Computed values

## wurtzite aluminium nitride (P6₃mc), Si_Al-Ti_Al, charge 0, spin 1, about C1 symmetry, nucleus: Al with 4 N at 1.84 to 1.90 Å, 3.16 Å from the atom with the most spin
PBEsol on HSE06 geometries results
²⁷Al quadrupolar coupling constant: -3.28 MHz
∫(ρ↑ − ρ↓) dV over the atom's Voronoi cell: 0.012 electrons

## alpha-Al2O3 (R-3c), Tc on Al's site, charge -1, spin 1/2, about C3 symmetry, nucleus: Al with 6 O at 1.81 to 1.99 Å, 3.52 Å from the atom with the most spin, mean of 3 alike
DD-PBE0 on HSE06 geometries results
²⁷Al quadrupolar coupling constant: -4.53 MHz
∫(ρ↑ − ρ↓) dV over the atom's Voronoi cell: 0.000 electrons